Calculated properties

r2SCAN predicts that neutral Al(Au) (next to 2 Al and 10 Au) in AlAu₅ in P6̄2m (36-atom supercell, Au-rich conditions) (remark: doubtful: it includes the strain energy of another functional's geometry) has a defect formation energy of -0.23 eV. PET-OMat-S (machine-learned potential) predicts that neutral Hᵢ in Bi₂Rh₃S₂ in I2₁3 (28-atom cell, μi = μi(pure element)) (remark: doubtful) has a defect formation energy of 0.50 eV. r2SCAN gives neutral Mn(Mg) (next to 2 Ga and 10 Mg) in GaMg₁₄Mn in P6̄m2 (48-atom cell, μi = μi(pure element)) a defect formation energy of 0.28 eV. PET-MAD-S 1.6 (machine-learned potential) gives a neutral H interstitial in SnGe in Cm (36-atom cell, Ge-rich) a defect formation energy of 1.24 eV.